silicon nitride wet-etch step in which aqueous HF with acetic acid breaks the Si-N bond of the model cluster Si(NHSiH3)2F-NHSiH3, 3 further explicit waters, etchant at 1 mol/L, its parts already together, associative path by r2SCAN-D4/SMD//B3LYP-D4 (remark: this method missed its lab check) -> Gibbs energy of the reactant complex relative to the separated reactants (25 °C) 22.6 kJ/mol, Gibbs energy of the first transition state relative to the separated reactants (Si-F forms, 25 °C) 37.0 kJ/mol, Gibbs energy of the first intermediate relative to the separated reactants (adduct, 25 °C) 12.8 kJ/mol, Gibbs energy of the second intermediate relative to the separated reactants (adduct, 25 °C) -14.3 kJ/mol, Gibbs energy of the third intermediate relative to the separated reactants (adduct, 25 °C) -13.6 kJ/mol, Gibbs energy of the third transition state relative to the separated reactants (Si-N breaks, 25 °C) 2.4 kJ/mol